Simulation summary

Calculations on an O atom (bonded to 3 Ga; 3.75 Å from the defect) at an O vacancy (charge 0; the missing O was bonded to 3 Ga; nearest metals Ga at 1.4 Å, Ga at 1.5 Å, Ga at 2.3 Å, Ga at 3.3 Å and Ga at 3.3 Å) in amorphous Ga2O3 with DFT-r2SCAN (remark: such values missed their lab check; a learned potential made the glass) yield a ¹⁷O NMR quadrupolar coupling parameter C_Q of 4.18 MHz and an EFG asymmetry parameter η of 0.11. With r2SCAN on HSE06 geometries, we obtain for a defect pair of a Ge atom occupying an Al lattice site and an O atom occupying a N lattice site (Ge_Al–O_N) in 2H-aluminium nitride (charge -1, spin 1/2, about C1 symmetry, nucleus: N with 4 Al at 1.88 to 1.90 Å, 3.47 Å from the atom with the most spin) (remark: this charge is never the stable one; in a test radical the isotropic part was over 25% off the all-electron value) an a_iso(¹⁴N) of 19.8 MHz and a ¹⁴N dipolar HFCC A_dip (A∥ = A_iso + 2A_dip) of 1.58 MHz. With DFT-r2SCAN, we obtain for an O atom (bonded to 2 In and 2 Ga; 2.89 Å from the defect) at an O vacancy (charge 0; the missing O was bonded to 3 Ga; nearest metals Ga at 1.4 Å, Ga at 1.9 Å, Ga at 2.3 Å, In at 3.4 Å and Ga at 3.7 Å) in amorphous In-Ga-O with In:Ga = 1:1 (remark: such values missed their lab check; a learned potential made the glass) a ¹⁷O NMR quadrupolar coupling parameter C_Q of 3.68 MHz and an EFG asymmetry parameter η of 0.30. With PBEsol + spin-orbit coupling + Landauer transport, we obtain for Zn solute at the fcc Ir Σ3 (111)[1-10] STGB (coherent twin) (substitutional at Ir site, 3.12 solute atoms/nm²) (remark: the same calculation in r2SCAN missed its lab check on pure metals' clean boundaries; may not be converged) a Δγ_GB (specific resistance change from the clean GB) of 0.254 fΩ m², a Sharvin-corrected specific resistance of 0.392 fΩ m², a ⟨R⟩, average electron reflection probability of 41.5 % and a Landauer conductance per unit area of 1.060 ×10¹⁵ S/m². With r2SCAN molecular dynamics, we obtain for the In recoil in GaInAs2 (CuAu-type ordered zincblende, As_4 first-neighbour shell, 144 atoms, T = 0 K, direction about 3° from [001] and 50° to the closest bond, passing 2.0 Å from the As atom 1.7 Å ahead, one MD run with a 18.8 eV recoil) an instantaneous KE of the primary recoil (t = 7.02 fs) of 18.08 eV, an instantaneous KE of the primary recoil (t = 11.13 fs) of 17.13 eV, an instantaneous KE of the primary recoil (t = 15.36 fs) of 15.90 eV, an instantaneous KE of the primary recoil (t = 22.02 fs) of 14.16 eV, an instantaneous KE of the primary recoil (t = 33.93 fs) of 12.31 eV and an instantaneous KE of the primary recoil (t = 49.04 fs) of 11.28 eV. Calculations on an O atom (bonded to 3 Ga; 3.75 Å from the defect) at interstitial H (charge -1; as H on metal; nearest metals Ga at 1.8 Å, In at 2.0 Å, In at 2.7 Å, Ga at 3.2 Å and In at 3.4 Å) in amorphous In-Ga oxide (In:Ga = 1:2) with HSE06 on r2SCAN geometries (remark: such values missed their lab check; a learned potential made the glass; usually not the lowest form at this charge) yield a ¹⁷O NMR quadrupolar coupling parameter C_Q of 4.76 MHz. Calculations on a Ga atom (bonded to 4 O at 1.80 to 1.87 Å) in amorphous Ga-Zn oxide (Ga:Zn = 2:1) (defect-free, quenched sample 5) with HSE06 on r2SCAN geometries (remark: such values missed their lab check; a learned potential made the glass) yield a nuclear quadrupole coupling constant C_Q of ⁷¹Ga of -14.8 MHz. With harmonic transition-state theory on rev-vdW-DF2, we obtain for the surface reaction Al(CH3CH(CH2)CH3)2(ads) + TiI4(ads) → Al(CH3CH(CH2)CH3)2I(ads) + TiI3(ads) on Al-terminated Al3Ti(110) (remark: this method missed its lab check on barriers) a log10 of the forward rate constant in s⁻¹ at 200 °C, per site at unit coverages of 5.4, a log10 of the forward rate constant in s⁻¹ at 300 °C, per site at unit coverages of 6.6, a log10 of the forward rate constant in s⁻¹ at 400 °C, per site at unit coverages of 7.4 and a log10 of the reverse rate coefficient in s⁻¹ per surface site at 300 °C, for unit coverages of the reacting species of 7.3. With DFT-HSE06, we obtain for a near-interface hydrogen interstitial in HfO2/SiO2/strained Si0.75Ge0.25(001) (lattice-matched in plane to Si) (3.7 Å into the Si0.75Ge0.25 from interface 1, the upper (001) face of Si0.75Ge0.25 against SiO2, bonded to 2 Si at charge +1, bonded to 1 Si at charge -1) (remark: one site in one model; shallow levels aren't counted) a most stable defect charge state with the Fermi energy at the valence-band maximum of Si0.75Ge0.25 of 1 e and an equilibrium charge state with E_F at the conduction band edge of Si0.75Ge0.25 of -1 e. Calculations on Pt substituting for Re at the I2 intrinsic stacking fault on (0001) in rhenium [P63/mmc] with DFT-r2SCAN (remark: not checked against measurements) yield an E_seg at the site nearest the fault plane, negative for binding of 0.310 eV and an E_seg at the most stable site near the fault, negative for binding of 0.010 eV. With DFT-HSE06, we obtain for a Sn atom occupying a Bi lattice site (Sn_Bi) in alpha-dibismuth tritelluride (μ_i = μ_i(pure element) for every species) (remark: not checked against measurements) an energy of defect formation with the Fermi level at the gap centre of 0.14 eV, a stable charge state q at midgap E_F of -1 e, a defect formation energy at the valence band maximum (q = 0) of 0.36 eV and a defect formation energy at the valence band maximum (q = -1) of 0.57 eV. Calculations on a defect pair of a C atom occupying an O lattice site and a La atom occupying a Hf lattice site (C_O–La_Hf) in ferroelectric orthorhombic hafnium(IV) oxide (charge state 0, total spin 1/2, O site with CN = 4 (avg. O–Hf 2.18 Å), point group ≈ C1) with PBEsol on HSE06 geometries (remark: the electron may be partly the host's own) yield a net spin magnetization summed over all C sites of 0.54 electrons, a net spin magnetization summed over all Hf sites of 0.12 electrons, a net spin magnetization summed over all La sites of 0.02 electrons and a net spin magnetization summed over all O sites of 0.32 electrons.